Calculated properties

At the rev-vdW-DF2//r²SCAN+rVV10 level, the reaction Al* + 3 F* + 3 SiCl4(g) → Al vacancy + AlCl3(g) + 3 SiFCl3(g) at a top Al atom (originally bonded to 2 O and 2 F) on amorphous Al2O3 surface with an F coverage of 7.2 nm⁻² (periodic surface cell, 1.11 nm² in area) (remark: r2SCAN+rVV10 missed its lab check on which materials etch; one patch of a glass that a learned potential made; the surface is metastable, as it has a lower form) shows an overall reaction energy per atom removed of 2.04 eV.

At the rev-vdW-DF2//r²SCAN+rVV10 level, the reaction Hf* + 4 F* + 2 SiH4(g) → Hf vacancy + HfH2F2(g) + 2 SiH3F(g) at a top Hf atom (originally bonded to already come out onto the surface, 6.3 Å from its site, and has 6 F) on m-HfO2(-111) fluorinated to 18.3 F per nm² (reconstructed surface, 1.31 nm² cell) (remark: r2SCAN+rVV10 missed its lab check on which materials etch; the surface has many rebuilt forms, and lower ones may exist; the surface is metastable, as it has a lower form) shows an overall reaction energy per atom removed of 4.42 eV.

At the rev-vdW-DF2//r²SCAN+rVV10 level, the etch reaction GaF3(s) + CH4(g) → GaF2(CH3)(g) + HF(g) of GaF3 bulk phase [R-3c] (remark: only r2SCAN+rVV10 has a lab check's verdict) shows an overall reaction energy per atom removed of 2.68 eV.

According to r²SCAN+rVV10, the reaction Al* + 3 F* + 3 HCOOH(g) → Al vacancy + Al(HCOO)3(g) + 3 HF(g) at a top Al atom (originally bonded to 5 F) on glassy AlF3 (periodic surface cell, 1.39 nm² in area) (remark: this method missed its lab check on which materials etch; one site of one small amorphous model) has an overall reaction energy per atom removed of 4.18 eV.

At the RPBE//r²SCAN+rVV10 level, the reaction Cu* + 2 Cl* + 2 CH3CN(g) → Cu vacancy + CuCl2(CH3CN)2(g) at a top Cu atom (originally bonded to 4 Cl) on (001) CuCl2 surface (periodic surface cell, 1.67 nm² in area) (remark: not checked against measurements; a lower magnetic state may exist; its electronic state is in doubt) shows an overall reaction energy per atom removed of 0.66 eV.

At the ωB97M-V//r²SCAN+rVV10 level, the etch reaction CoCl2(s) + HCOOH(g) → CoCl(HCOO)(g) + HCl(g) of CoCl2 bulk phase [R-3m] (remark: only r2SCAN+rVV10 has a lab check's verdict) shows an overall reaction energy per atom removed of 2.55 eV.

At the rev-vdW-DF2//r²SCAN+rVV10 level, the reaction Hf* + 4 F* + 3 SiBr4(g) → HfFBr3(g) + 3 SiFBr3(g) at the added Hf atom (originally bonded to 6 F) on HfF4(100) plus one HfF4 unit (periodic surface cell, 1.52 nm² in area) (remark: r2SCAN+rVV10 missed its lab check on which materials etch) shows an overall reaction energy per atom removed of 0.60 eV.

According to r²SCAN+rVV10, the etch reaction Mo(s) + HCOOH(g) → Mo(HCOO)(g) + 0.5 H2(g) of Mo bulk crystal [Im-3m] has an overall reaction energy per atom removed of 4.94 eV.

According to ωB97M-V//r²SCAN+rVV10, the reaction Zr* + 4 F* + Hacac(g) → ZrF3(acac)(g) + HF(g) at the added Zr atom (originally bonded to 6 F) on β-phase ZrF4(100) with a single added ZrF4 unit (periodic surface cell, 1.54 nm² in area) (remark: r2SCAN+rVV10 missed its lab check on which materials etch) has an overall reaction energy per atom removed of 1.74 eV.

At the rev-vdW-DF2//r²SCAN+rVV10 level, the reaction Hf* + 4 F* + 2 pyridine(g) → Hf vacancy + HfF4(py)2(g) (py = pyridine) at a top Hf atom (originally bonded to 5 F and 1 O) on amorphous HfO2 surface with an F coverage of 6.7 nm⁻² (periodic surface cell, 1.19 nm² in area) (remark: not checked against measurements; one patch of a glass that a learned potential made; the surface is metastable, as it has a lower form) shows an overall reaction energy per atom removed of 1.40 eV.

At the ωB97M-V//r²SCAN+rVV10 level, the reaction Al* + 3 F* + SiH4(g) → Al vacancy + AlHF2(g) + SiH3F(g) at a top Al atom (originally bonded to 4 F and 2 O) on glassy AlOF (reconstructed surface, 1.39 nm² cell) (remark: r2SCAN+rVV10 missed its lab check on which materials etch; one site of one small amorphous model) shows an overall reaction energy per atom removed of 5.80 eV.

At the HSE06-D3(BJ)//r²SCAN+rVV10 level, the etch reaction ZrF4(s) + 3 CH3OH(g) → ZrF(OCH3)3(g) + 3 HF(g) of ZrF4 bulk phase [C2/c] (remark: only r2SCAN+rVV10 has a lab check's verdict) shows an overall reaction energy per atom removed of 3.49 eV.